## CrVO₅ (chromium vanadium oxide) (C2, monoclinic), neutral vacant oxygen site (Va_O)
r²SCAN+U results
M_tot(with vacancy) − M_tot(pristine): 2 Bohr magnetons

## CdAlBSe₄ (I4̄, tetragonal), neutral vacant cadmium site (Va_Cd)
r²SCAN+rVV10 results
M_tot(with vacancy) − M_tot(pristine): 2 Bohr magnetons

## AcNi₂Th₂N₅ (actinium nickel thorium nitride) (Immm, orthorhombic), neutral vacant nitrogen site (Va_N)
PBEsol results
M_tot(with vacancy) − M_tot(pristine): 0.00 Bohr magnetons

## ScSiS₃ (R3̄, rhombohedral), neutral vacant silicon site (Va_Si)
r2SCAN results
M_tot(with vacancy) − M_tot(pristine): 2 Bohr magnetons

## Ba2FeTiO6 (P4/mmm), neutral O vacancy
r²SCAN+U results
M_tot(with vacancy) − M_tot(pristine): 1.94 Bohr magnetons

## Ac₈(AsO₃)₇(AsO₄) (P1, triclinic), neutral vacant oxygen site (Va_O)
r2SCAN results
M_tot(with vacancy) − M_tot(pristine): 0.00 Bohr magnetons

## NaLaBe₄N₄ (sodium lanthanum beryllium nitride) (I422, tetragonal), neutral vacant nitrogen site (Va_N)
r2SCAN results
M_tot(with vacancy) − M_tot(pristine): 0.00 Bohr magnetons

## BiMn2O6 (P-31m), neutral O vacancy
r2SCAN results
M_tot(with vacancy) − M_tot(pristine): 0.87 Bohr magnetons